Calculated properties

We ran vdW-DF-cx on tin-site antimony (site 2 of 2) in TiPd12Sn3 (P4/mmm) (1 in every 6 substituted) and found that its density of states within about 0.4 eV of the Fermi level is 0.342 states/eV per atom. When a neutral iron vacancy (4-fold site) in Fe5Al3B2 (P4/mbm) (pure-element reservoirs, 40-atom supercell) is calculated with SevenNet-l3i5 (machine-learned potential), the defect formation energy is 1.25 eV. We ran DFT-LDA on a neutral cadmium vacancy (site 2 of 3) in ordered CdSe0.6Te0.4 (I-4m2) (pure-element reservoirs, 30-atom supercell) (remark: doubtful: it includes the strain energy of another functional's geometry) and found that its defect formation energy is 3.30 eV. When the (100) surface of LuFe4Ge2 (P42/mnm) (3.5 Å film) is calculated with HSE12 (remark: doubtful), the work function is 4.40 eV. We ran HSE06+D3 on Pb2CdI6 (P-31m) and found that its lattice constant a is 7.828 Å, its lattice constant c is 7.156 Å, its density is 5.633 g/cm³, its mean distance to the nearest neighbour is 3.072 Å and its mean spacing of the layers is 7.156 Å. When iridium-site palladium in Cu3Au-type VIr3 (1 in every 24 substituted) is calculated with TM (remark: doubtful: it includes the strain energy of another functional's geometry), the substitution energy is 0.64 eV. We ran PBEsol+DMFT on platinum-site rhodium (site 1 of 2) in VPt3S8 (P-3m1) (1 in every 9 substituted) and found that its largest lasting moment of a d shell in the paramagnet is 1.130 μB and its largest instantaneous moment of a d shell is 2.007 μB. When Hf2Ti2N3 (P-1) is calculated with r²SCAN, the lattice constant a is 3.137 Å, the lattice constant b is 5.269 Å and the lattice constant c is 5.505 Å.